DFT results

Crystal, Case, Functional, Remark, ¹⁷O quadrupolar coupling constant C_Q [MHz]
"amorphous multicomponent oxide with In, Ga and Zn cations in a mole ratio of 2:3:1", "O atom (bonded to 2 In and 1 Ga at 1.79 to 2.11 Å), defect-free, quenched sample 8", HSE06 on r2SCAN geometries, such values missed their lab check; a learned potential made the glass, 5.92